Relaxed structures from a DFT study of Cu on Si's site in SiC (P63mc); 4H polytype, hexagonal (h) Si site

They can include metastable forms, forms that only their symmetry keeps from distorting, and reference structures, such as a clean host or a free molecule. Many lattices were held, and may come from another functional.

A supercell with the defect (36 C, 1 Cu and 35 Si atoms, charge -2, net moment 1 μB), relaxed in r2SCAN:
72
Lattice="9.228 0 0 4.614 7.9917 0 0 0 10.0714" pbc="T T T"
Si 3.07 0.003 0.008
Si 6.158 0.003 0.008
Si 1.541 2.665 0.024
Si 4.614 2.672 0.01
Si 7.687 2.665 0.024
Si 3.083 5.323 0.01
Si 6.145 5.323 0.01
Si 9.228 5.321 0.008
Si 4.614 7.988 0.023
C 1.634 2.719 1.838
C 7.594 2.719 1.838
C 4.614 7.88 1.838
C 3.076 -0.001 1.891
C 6.152 0 1.891
C 4.614 2.657 1.895
C 6.158 5.331 1.895
C 9.228 5.328 1.89
C 12.298 5.331 1.895
Si 3.051 1.789 2.51
Si 6.177 1.79 2.51
Cu 9.228 1.775 2.54
Si 4.614 4.439 2.509
Si 7.69 4.411 2.51
Si 10.765 4.411 2.51
Si 6.127 7.118 2.51
Si 9.228 7.103 2.514
Si 12.328 7.118 2.51
C 3.072 1.778 4.412
C 6.155 1.778 4.412
C 4.614 4.439 4.41
C 7.69 4.435 4.412
C 10.766 4.435 4.412
C 6.148 7.105 4.412
C 9.228 7.103 4.413
C 12.307 7.106 4.412
C 9.228 1.776 4.562
Si 3.068 0.004 5.026
Si 6.159 0.004 5.026
Si 9.228 0.03 5.042
Si 7.716 2.648 5.042
Si 10.739 2.648 5.042
Si 4.614 2.659 5.024
Si 6.156 5.33 5.025
Si 9.228 5.319 5.026
Si 12.299 5.33 5.025
C 3.075 0 6.922
C 6.152 0 6.922
C 1.553 2.673 6.944
C 4.614 2.663 6.914
C 7.674 2.673 6.944
C 3.075 5.328 6.914
C 6.152 5.328 6.914
C 9.228 5.327 6.922
C 4.614 7.973 6.944
Si 1.533 0.89 7.563
Si 4.614 0.89 7.554
Si 7.694 0.89 7.563
Si 9.228 3.546 7.563
Si 3.082 3.555 7.559
Si 6.146 3.555 7.559
Si 4.614 6.209 7.559
Si 7.688 6.214 7.554
Si 10.768 6.214 7.554
C 1.539 0.887 9.449
C 4.614 0.889 9.448
C 7.688 0.887 9.449
C 3.086 3.558 9.433
C 6.141 3.557 9.433
C 9.228 3.553 9.449
C 4.614 6.203 9.433
C 7.689 6.215 9.448
C 10.767 6.215 9.448

A supercell with the defect (128 C, 1 Cu and 127 Si atoms, charge -2, net moment 1 μB), relaxed in r2SCAN:
256
Lattice="12.304 0 0 6.152 10.6556 0 0 0 20.1428" pbc="T T T"
Si 3.068 0.002 0.009
Si 6.154 0.003 0.006
Si 9.241 0.007 0.011
Si 4.608 2.666 0.004
Si 7.695 2.668 0.004
Si 10.768 2.671 0.029
Si 13.837 2.662 0.01
Si 3.075 5.321 0.004
Si 6.151 5.327 0.002
Si 9.225 5.322 0.008
Si 12.303 5.321 0.008
Si 4.621 7.993 0.005
Si 7.684 7.991 0.008
Si 10.763 7.99 0.006
Si 13.845 7.992 0.006
Si 6.158 10.651 0.033
C 1.622 2.718 1.828
C 10.677 2.753 1.841
C 6.179 10.528 1.843
C 6.156 0 1.89
C 9.24 0.006 1.892
C 4.617 2.66 1.889
C 7.681 2.663 1.889
C 6.149 5.326 1.887
C 9.222 5.348 1.891
C 12.301 5.335 1.888
C 15.378 5.334 1.889
C 4.607 7.982 1.889
C 7.704 7.975 1.891
C 10.768 7.994 1.891
C 13.844 7.996 1.89
C 9.23 10.65 1.889
Si 3.047 1.777 2.511
Si 6.153 1.78 2.516
Si 9.263 1.8 2.512
Cu 12.288 1.765 2.521
Si 4.608 4.438 2.513
Si 7.696 4.442 2.512
Si 10.76 4.426 2.511
Si 13.83 4.419 2.511
Si 6.156 7.108 2.512
Si 9.224 7.102 2.514
Si 12.306 7.102 2.516
Si 15.384 7.103 2.515
Si 7.67 9.768 2.51
Si 10.763 9.772 2.516
Si 13.858 9.777 2.516
Si 16.957 9.781 2.511
C 3.071 1.778 4.412
C 6.153 1.779 4.414
C 9.234 1.782 4.415
C 4.614 4.441 4.412
C 7.691 4.442 4.412
C 10.765 4.443 4.415
C 13.841 4.437 4.412
C 6.154 7.104 4.412
C 9.229 7.105 4.415
C 12.307 7.106 4.414
C 15.382 7.104 4.414
C 7.691 9.766 4.415
C 10.768 9.77 4.414
C 13.847 9.771 4.414
C 16.926 9.769 4.415
C 12.3 1.774 4.557
Si 3.066 0.004 5.025
Si 6.154 0.002 5.029
Si 9.242 0.008 5.024
Si 12.308 0.03 5.036
Si 13.81 2.647 5.034
Si 4.605 2.661 5.027
Si 7.699 2.663 5.028
Si 10.795 2.653 5.037
Si 6.152 5.328 5.028
Si 9.235 5.325 5.03
Si 12.302 5.318 5.025
Si 15.372 5.322 5.027
Si 7.69 8 5.03
Si 10.766 7.992 5.029
Si 13.844 7.993 5.029
Si 16.921 8 5.028
C 3.075 0 6.925
C 6.152 0.001 6.924
C 9.23 0.001 6.924
C 1.55 2.671 6.946
C 4.613 2.665 6.925
C 7.688 2.665 6.926
C 10.75 2.673 6.949
C 3.076 5.327 6.925
C 6.151 5.327 6.924
C 9.225 5.328 6.927
C 12.304 5.327 6.925
C 4.614 7.989 6.926
C 7.689 7.989 6.927
C 10.766 7.992 6.924
C 13.842 7.992 6.924
C 6.152 10.636 6.949
Si 4.61 0.887 7.548
Si 7.692 0.888 7.548
Si 6.15 3.549 7.548
Si 4.611 6.215 7.548
Si 7.689 6.215 7.55
Si 10.765 6.212 7.548
Si 13.84 6.212 7.548
Si 9.224 8.88 7.548
Si 12.303 8.879 7.548
Si 15.381 8.881 7.548
Si 1.531 0.889 7.551
Si 10.77 0.89 7.551
Si 12.302 3.546 7.551
Si 3.074 3.551 7.557
Si 9.225 3.552 7.559
Si 6.151 8.877 7.56
C 4.612 0.886 9.448
C 7.688 0.887 9.448
C 6.149 3.55 9.448
C 4.611 6.213 9.449
C 7.687 6.213 9.45
C 10.763 6.213 9.449
C 13.84 6.214 9.448
C 9.225 8.877 9.449
C 12.302 8.878 9.447
C 15.378 8.877 9.448
C 1.536 0.885 9.454
C 10.763 0.885 9.454
C 3.078 3.552 9.456
C 9.22 3.553 9.458
C 12.301 3.551 9.454
C 6.149 8.871 9.458
Si 3.074 -0.001 10.069
Si 6.151 -0.001 10.067
Si 9.228 -0.001 10.069
Si 1.537 2.663 10.069
Si 4.613 2.663 10.071
Si 7.687 2.664 10.071
Si 10.763 2.663 10.069
Si 3.075 5.327 10.071
Si 6.15 5.326 10.068
Si 9.225 5.327 10.072
Si 12.302 5.326 10.069
Si 4.613 7.989 10.071
Si 7.688 7.989 10.072
Si 10.764 7.99 10.068
Si 13.841 7.99 10.067
Si 6.15 10.653 10.069
C -0.001 -0.001 11.96
C 3.076 -0.001 11.959
C 6.152 -0.001 11.958
C 9.227 -0.001 11.959
C 1.538 2.664 11.96
C 4.614 2.663 11.96
C 7.688 2.663 11.96
C 10.765 2.664 11.96
C 6.151 5.327 11.958
C 9.228 5.329 11.961
C 12.303 5.328 11.959
C 15.379 5.328 11.96
C 4.612 7.991 11.961
C 7.691 7.991 11.961
C 10.766 7.992 11.958
C 13.841 7.992 11.958
Si 3.076 1.776 12.59
Si 6.152 1.775 12.59
Si 9.229 1.776 12.591
Si 12.304 1.776 12.59
Si 4.614 4.44 12.59
Si 7.69 4.44 12.59
Si 10.767 4.44 12.591
Si 13.842 4.44 12.59
Si 6.152 7.104 12.59
Si 9.23 7.105 12.591
Si 12.305 7.105 12.59
Si 15.379 7.105 12.59
Si 7.69 9.768 12.591
Si 10.767 9.768 12.59
Si 13.842 9.768 12.591
Si 16.918 9.768 12.591
C 3.078 1.777 14.482
C 6.154 1.776 14.48
C 9.23 1.777 14.482
C 12.306 1.777 14.481
C 4.616 4.441 14.481
C 7.692 4.441 14.482
C 10.768 4.442 14.482
C 13.843 4.442 14.482
C 6.154 7.105 14.482
C 9.232 7.106 14.481
C 12.306 7.106 14.482
C 15.38 7.106 14.48
C 7.692 9.769 14.482
C 10.769 9.769 14.483
C 13.844 9.769 14.483
C 16.92 9.769 14.482
Si 0.001 0.001 15.112
Si 3.077 0.001 15.111
Si 6.153 0.001 15.111
Si 9.23 0.001 15.112
Si 1.538 2.664 15.111
Si 4.616 2.663 15.108
Si 7.69 2.663 15.109
Si 10.767 2.664 15.112
Si 3.076 5.33 15.108
Si 6.153 5.329 15.11
Si 9.23 5.33 15.109
Si 12.305 5.329 15.111
Si 4.613 7.992 15.109
Si 7.693 7.992 15.109
Si 10.767 7.993 15.111
Si 13.843 7.993 15.111
C 3.077 0 16.992
C 6.153 0 16.995
C 9.23 0.001 16.994
C 1.538 2.664 16.99
C 4.616 2.663 16.988
C 7.688 2.663 16.988
C 10.765 2.665 16.991
C 6.152 5.328 16.991
C 9.228 5.331 16.987
C 12.304 5.329 16.991
C 15.38 5.33 16.987
C 7.693 7.99 16.987
C 10.767 7.992 16.995
C 13.843 7.993 16.995
C 16.916 7.99 16.987
C 6.152 10.654 16.991
Si 1.536 0.886 17.635
Si 4.613 0.888 17.631
Si 7.692 0.888 17.632
Si 10.769 0.889 17.641
Si 3.078 3.553 17.624
Si 6.151 3.55 17.629
Si 9.224 3.554 17.627
Si 12.302 3.551 17.633
Si 4.613 6.216 17.629
Si 7.69 6.215 17.63
Si 10.765 6.214 17.631
Si 13.841 6.215 17.631
Si 6.152 8.874 17.627
Si 9.226 8.879 17.632
Si 12.304 8.879 17.632
Si 15.382 8.881 17.632
C 1.539 0.885 19.512
C 4.613 0.886 19.519
C 7.691 0.887 19.52
C 10.77 0.889 19.52
C 6.149 3.549 19.516
C 3.081 3.554 19.497
C 9.218 3.556 19.497
C 12.302 3.555 19.51
C 4.611 6.213 19.516
C 7.688 6.214 19.516
C 10.764 6.215 19.519
C 13.84 6.215 19.519
C 6.151 8.867 19.496
C 9.226 8.878 19.519
C 12.303 8.879 19.521
C 15.38 8.88 19.52

A supercell with the defect (36 C, 1 Cu and 35 Si atoms, charge -2, net moment 1 μB), relaxed in HSE06 with r2SCAN's correction to the forces for the k-mesh:
72
Lattice="9.2062 0 0 4.6031 7.9728 0 0 0 10.0483" pbc="T T T"
Si 3.059 0.002 0.008
Si 6.14 0.001 0.008
Si 1.535 2.658 0.022
Si 4.6 2.663 0.011
Si 7.663 2.658 0.02
Si 3.072 5.309 0.011
Si 6.127 5.309 0.01
Si 9.203 5.306 0.008
Si 4.599 7.965 0.02
C 1.625 2.71 1.836
C 7.574 2.713 1.83
C 4.602 7.856 1.83
C 3.068 0 1.887
C 4.602 2.649 1.892
C 6.144 5.318 1.892
C 9.206 5.315 1.887
C 12.267 5.317 1.892
C 10.74 7.972 1.886
Si 3.047 1.789 2.504
Si 6.163 1.788 2.502
Cu 9.211 1.776 2.533
Si 4.605 4.431 2.503
Si 7.674 4.404 2.503
Si 10.744 4.403 2.504
Si 6.116 7.102 2.503
Si 9.208 7.089 2.509
Si 12.301 7.101 2.503
C 3.072 1.78 4.402
C 6.147 1.78 4.401
C 4.609 4.435 4.399
C 7.678 4.431 4.402
C 10.747 4.431 4.403
C 6.14 7.095 4.402
C 9.212 7.093 4.403
C 12.285 7.095 4.402
C 9.214 1.778 4.563
Si 3.065 0.008 5.014
Si 6.148 0.007 5.014
Si 9.209 0.032 5.031
Si 7.7 2.646 5.031
Si 10.72 2.647 5.033
Si 4.607 2.656 5.012
Si 6.145 5.321 5.012
Si 9.209 5.31 5.014
Si 12.274 5.321 5.012
C 3.069 0 6.906
C 6.139 0 6.905
C 1.552 2.667 6.93
C 4.604 2.658 6.898
C 7.656 2.667 6.928
C 3.07 5.315 6.898
C 6.139 5.315 6.898
C 9.207 5.315 6.906
C 4.604 7.954 6.929
Si 1.528 0.886 7.545
Si 4.601 0.886 7.536
Si 7.674 0.886 7.544
Si 3.074 3.545 7.543
Si 6.129 3.545 7.541
Si 9.205 3.536 7.544
Si 4.601 6.191 7.541
Si 7.668 6.198 7.536
Si 10.741 6.198 7.536
C 1.529 0.88 9.426
C 4.597 0.882 9.426
C 7.664 0.88 9.425
C 3.072 3.544 9.413
C 6.12 3.545 9.41
C 9.2 3.539 9.426
C 4.597 6.183 9.41
C 7.665 6.195 9.426
C 10.735 6.195 9.426

A supercell with the defect (36 C, 1 Cu and 35 Si atoms, charge -2, net moment 1 μB), relaxed in PBEsol with r2SCAN's correction to the forces for the k-mesh:
72
Lattice="9.2371 0 0 4.6185 7.9995 0 0 0 10.0796" pbc="T T T"
Si 3.07 0.001 0.008
Si 6.161 0.001 0.008
Si 1.54 2.666 0.021
Si 4.615 2.672 0.012
Si 7.695 2.665 0.022
Si 3.083 5.327 0.012
Si 6.148 5.327 0.012
Si 9.234 5.324 0.008
Si 4.616 7.997 0.021
C 1.632 2.718 1.836
C 7.612 2.714 1.845
C 4.618 7.9 1.843
C 4.621 2.658 1.899
C 6.165 5.336 1.899
C 9.238 5.332 1.892
C 12.311 5.338 1.899
C 7.698 7.998 1.892
C 10.776 7.998 1.893
Si 3.055 1.792 2.511
Si 6.188 1.79 2.516
Cu 9.244 1.78 2.549
Si 4.621 4.446 2.512
Si 7.703 4.417 2.514
Si 10.777 4.415 2.511
Si 6.138 7.128 2.514
Si 9.24 7.112 2.517
Si 12.342 7.13 2.515
C 3.08 1.786 4.414
C 6.166 1.786 4.417
C 7.703 4.446 4.416
C 10.782 4.446 4.414
C 4.624 4.45 4.414
C 6.16 7.119 4.416
C 9.243 7.117 4.417
C 12.325 7.118 4.416
C 9.238 1.781 4.553
Si 3.074 0.008 5.03
Si 6.167 0.008 5.032
Si 9.238 0.032 5.044
Si 4.62 2.665 5.028
Si 7.723 2.655 5.045
Si 10.752 2.655 5.041
Si 6.165 5.339 5.029
Si 9.24 5.328 5.031
Si 12.314 5.338 5.028
C 3.079 0 6.927
C 6.159 0 6.928
C 1.555 2.675 6.945
C 4.619 2.666 6.919
C 7.682 2.676 6.948
C 3.079 5.333 6.919
C 6.159 5.333 6.92
C 9.238 5.332 6.927
C 4.619 7.981 6.948
Si 1.533 0.889 7.565
Si 4.616 0.889 7.56
Si 7.7 0.889 7.566
Si 9.235 3.547 7.566
Si 3.084 3.557 7.563
Si 6.149 3.557 7.566
Si 4.616 6.212 7.565
Si 7.693 6.218 7.56
Si 10.777 6.218 7.56
C 3.084 3.557 9.439
C 6.142 3.555 9.444
C 4.612 6.206 9.443
C 1.535 0.884 9.453
C 4.612 0.885 9.456
C 7.69 0.883 9.455
C 9.232 3.552 9.454
C 7.69 6.216 9.456
C 10.771 6.216 9.456
